Calculated properties

## amorphous Al<sub>2</sub>O<sub>3</sub> bearing 7.2 fluorine atoms per square nanometer, RuO4 adsorbed, at a gas pressure of 10 Pa, in a 1.11 nm² simulation cell
transition-state theory on rev-vdW-DF2//r2SCAN+rVV10 results
remark: not checked against measurements; one patch of a glass that a learned potential made; the slab has a lower form
log10 of the equilibrium fractional coverage by the intact molecule at 250 °C, ignoring reactions: -5.6

## cubic AlNi (#221), W<sub>Ni</sub> center, chemical potentials bounded by the elemental phases or spontaneous vacancy formation, competing compounds not considered
PBEsol on r2SCAN geometries results
remark: not checked against measurements
W impurity formation energy in the Ni-rich limit, referenced to bulk W: 2.69 eV
W impurity formation energy in the Al-rich limit, referenced to bulk W: 1.57 eV